Simulation summary

Calculations on the (010) surface of Cd4S2SeTe (Cm) (10.7 Å film) with r²SCAN yield an ionisation energy of 5.88 eV.
Calculations on the (100) surface of Ga3Al2As5 (Imm2) (8.1 Å film) with RPBE yield an ionisation energy of 5.06 eV.
With PBE, we obtain for a sheet of Ta2MoO8 (remark: doubtful) an ionisation energy of 8.86 eV.
With HSE06@PBE, we obtain for rock-salt SrS (110) (8.5 Å slab) an ionisation energy of 4.89 eV.
With LDA, we obtain for a sheet of HfZr2TiSe8 (P2/m) (1 layer) an ionisation energy of 5.67 eV.
With LDA, we obtain for InGaNAs (112̄0) (R3m, rhombohedral) (5.4 Å slab) an ionisation energy of 4.86 eV.
With revPBE+D3(BJ), we obtain for the (11-20) surface of Cd2AsCl (P3m1) (6.6 Å film) an ionisation energy of 5.12 eV.
Calculations on a free-standing 2D crystal of 1T-SnSSe (3 monolayers) with RPBE+D3 (remark: doubtful) yield an ionisation energy of 5.57 eV.
Calculations on the (001) surface of PbF2 (P41212) (12.1 Å film) with r2SCAN+D3(BJ) yield an ionisation energy of 6.76 eV.
With PBE, we obtain for chalcopyrite AgGaS₂ (110) (8.2 Å slab) an ionisation energy of 5.96 eV.
With r²SCAN, we obtain for alpha-Rh₂O₃ (0001) (9.2 Å slab) an ionisation energy of 5.16 eV.
Calculations on the (100) surface of MgSiO3 (C2/m) (5.2 Å film) with PBEsol yield an ionisation energy of 6.38 eV.